Computed values

We ran PBEsol on randomly distributed substitutional Ru on Rh sites in rhodium aluminide (RhAl) [Pm-3m] (concentration 24% on the rhodium sublattice, 11.8 per 100 sites overall) and found that its typical dNN(Ru–Ru) is 3.01 Å, its typical separation of Ru from its nearest Rh neighbour is 2.97 Å, its typical separation of Ru from its nearest Al neighbour is 2.54 Å, its typical dNN(Rh–Rh) is 2.95 Å, its typical separation of Rh from its nearest Al neighbour is 2.56 Å and its typical dNN(Al–Al) is 2.94 Å.
We ran r²SCAN with HSE06 band edges + a hydrogenic model with r²SCAN's band mass on interstitial Al in cubic SrTiO3 [Pm-3m] (remark: a lower state may be missing; the host's gap is unsure) and found that its E(2+/3+) - E_VBM is 3.32 eV, its E_CBM - E(2+/3+) is 0.01 eV, its E(+/2+) - E_VBM is 3.33 eV, its E_CBM - E(+/2+) is 0.00 eV, its E(0/+) - E_VBM is 3.33 eV and its E_CBM - E(0/+) is 0.00 eV.
When the aqueous conversion of [In(C2O4)(OH)(H2O)3] (octahedral, singlet, ligand bound by 2 carboxyl O) to [In(C2O4)(OH)(H2O)4] (pentagonal bipyramidal, singlet, ligand bound by 2 carboxyl O) (balanced by liquid water; ligand, in any protonation state: oxalate) is calculated with ωB97M-V/SMD//B3LYP-D4 with no outer waters (remark: not checked against measurements), the standard Gibbs free energy change at 25 °C is 14.3 kJ mol⁻¹.
When CH3F adsorbed on Si-terminated hexagonal MoSi2(10-11) is calculated with rev-vdW-DF2 (remark: this method missed its lab check on binding energies), the harmonic ΔG_ads at 200 °C, 10 Pa is 0.74 eV, the harmonic ΔG_ads at 300 °C, 10 Pa is 0.93 eV and the harmonic ΔG_ads at 400 °C, 10 Pa is 1.11 eV.
We ran RPBE on Mn/Ir(111) (single adatom) (remark: the same calculation in r2SCAN+rVV10 missed its lab check on barriers) and found that its hopping barrier along the easiest diffusion direction is 0.177 eV.
When the reaction Si2H6(g) + H* → SiH3* + SiH4(g) (exchange with a surface group; the molecule's Si atom gives one of its own H atoms to the leaving group, and takes the surface's) at a surface Ge atom on H-terminated Ge(110) (1.36 nm² surface cell) is calculated with RPBE//r²SCAN+rVV10 (remark: not checked against measurements), the Ea from the adsorbed state is 1.71 eV, the ETS relative to separated reactants is 1.86 eV, the Ea,rev (from adsorbed products) is 1.83 eV and the overall energy barrier including desorption (largest rise from any state to a later one) is 1.86 eV.
When an O atom (bonded to 2 In and 1 Zn; 2.95 Å from the defect) at interstitial H (charge -1; as H on metal; nearest metals In at 1.9 Å, In at 2.0 Å, In at 2.2 Å, Zn at 2.9 Å and In at 3.5 Å) in non-crystalline In–Ga–Zn oxide with [In]:[Ga]:[Zn] = 5:1:6 is calculated with LAK on r²SCAN geometries (remark: such values missed their lab check; a learned potential made the glass; usually not the lowest form at this charge; includes a lasting rearrangement of the glass), the ¹⁷O C_Q is 4.49 MHz.
When Se on Si's site next to a vacancy of Si in diamond cubic Si [Fd-3m] (charge -1, spin 1/2, about Cs symmetry, nucleus: Si with 3 Si at 2.36 to 2.43 Å, with the most spin, mean of 2 alike) is calculated with HSE06 (remark: sensitive to the k-mesh; the isotropic part lacks core polarization), the isotropic hyperfine constant a(²⁹Si) is -494 MHz and the axial component b of the ²⁹Si hyperfine tensor (A∥ = a + 2b) is -20.9 MHz.